crystal & theory & Ga-C distance (reacting bond in the first reactant) [Å] & Ga-C Mayer bond order (reacting bond in the first reactant) & Hirshfeld charge on the Ga in the first reactant [e] & Si-H distance (reacting bond in the second reactant) [Å] & Si-H Mayer bond order (reacting bond in the second reactant) & Hirshfeld charge on the Si in the second reactant [e] \\
\hline
the gas-phase ligand exchange GaH(CH3)2 + SiH4 → GaH2(CH3) + SiH3CH3 & ωB97X-D3(BJ) & 1.97 & 1.03 & 0.47 & 1.48 & 0.96 & 0.29 \\